* aminated monoclinic HfO2(001), with 3.8 bridging NH2 and 3.8 bridging OH per nm², after adding 3.8 HF per nm², one impact of a neutral 25 eV Ar atom, incident along the surface normal, on a trajectory passing 0.12 Å from the F atom 0.3 Å above the top and 1.94 Å from the Hf atom 0.8 Å below the top, substrate at 0 K: r2SCAN molecular dynamics (remark: the total energy wasn't well conserved; one trajectory, not a mean) maximum recoil energy Er,max of O slab atoms 10.22 eV, maximum recoil energy Er,max of Hf slab atoms 0.76 eV, maximum recoil energy Er,max of N slab atoms 0.38 eV, maximum recoil energy Er,max of H slab atoms 0.14 eV, maximum recoil energy Er,max of F slab atoms 12.23 eV
* CH3-functionalized amorphous SiO2 (4.1 Si-CH3 per nm²), one impact of a neutral 15 eV Ar atom, normal incidence (polar angle 0°), aim point 0.1 Å from the centre of the widest inter-atomic gap at the top, impact parameters 1.83 Å to O 1.7 Å below the top and 1.53 Å to O 2.5 Å below the top, slab temperature 0 K: r2SCAN molecular dynamics (remark: the total energy wasn't well conserved; one trajectory, not a mean; a learned potential made the glass) maximum recoil energy Er,max of O slab atoms 1.72 eV, maximum recoil energy Er,max of Si slab atoms 0.79 eV, maximum recoil energy Er,max of C slab atoms 0.13 eV, maximum recoil energy Er,max of H slab atoms 0.09 eV